1. one N2 molecule on free-standing monolayer h-BN with a six-atom hole (one ring) whose 6 rim atoms each carry one H: rev-vdW-DF2 on r2SCAN+rVV10 geometries (remark: r2SCAN+rVV10 missed its lab check on the few such cases measured; partly strain, at r2SCAN+rVV10's lattice constant) ΔE (free gas → permeation TS) 1.41 eV, Ea for membrane permeation (from the physisorbed state) 1.51 eV